DFT results

Q: What does PET-OMat-S (machine-learned potential) give for As₂La₂SSc₄ in Cm ((001) biaxial strain, ε = -1.6%)?
A: The E_strain is 4.126 meV per atom and the mean in-plane stress (negative in compression) is -1.700 GPa.